Simulation summary

We ran r2SCAN+rVV10 on SnSeS (Pmn21) and found that its atomic volume is 25 Å³ per atom.
When the (1 1 1) surface of La₃SbSe₆ (Cmc2₁, no. 36) (top layer Sb, then 2 Se, from the bulk band edges) is calculated with HSE06, the electron affinity is 3.6 eV.
We ran r2SCAN on the (0 0 1) surface of Sn₂Mg₆Ge (Immm, no. 71) (top layer Mg₂Sn, then Mg₂Ge) and found that its E_surf is 0.7 J m-2.
We ran r2SCAN with HSE06 band edges on a vacancy on the Te sublattice in AlScTeO₆ (P3̄1c, no. 163) (in the growth regime where the defect forms most readily) (remark: further charges may be stable) and found that its formation energy at the VBM for charge state -2 is 15.16 eV, its formation energy at the VBM for charge state -3 is 18.19 eV, its formation energy at the VBM for charge state -4 is 21.16 eV, its formation energy at the VBM for charge state -5 is 24.62 eV and its formation energy at the VBM for charge state -6 is 28.28 eV.
When the (111) surface of A15 V3Au (Pm-3n) (ending in Au over 3 V) is calculated with r2SCAN, the electron work function is 4.2 eV.
When the (1 1 1) surface of PtBaP (P2₁3, no. 198) (top layer half a plane of Ba, then P and, on the other side, top layer half a plane of Ba, then Pt) is calculated with r2SCAN, the averaged surface energy E_surf is 0.86 J m-2 and the mean direction-averaged surface stress (tensile positive) is 0.6 N/m.
We ran r2SCAN+rVV10 with HSE06 band edges on a vacancy on the Bi sublattice in InBiS₃ (P2₁/m, no. 11) and found that its number of singly occupied orbitals in the +2 charge state is 1, its number of singly occupied orbitals in the +1 charge state is 0.00, its number of singly occupied orbitals in the -1 charge state is 0.00 and its number of singly occupied orbitals in the -3 charge state is 0.00.
We ran r2SCAN+rVV10 on the (1 1 0) surface of InBa₃Se₄Cl (I4/mcm, no. 140) (top layer half a plane of Ba₂Cl₂, then 2 Se) and found that its scalar surface stress ½ Tr f (positive if tensile) is 0.2 N/m.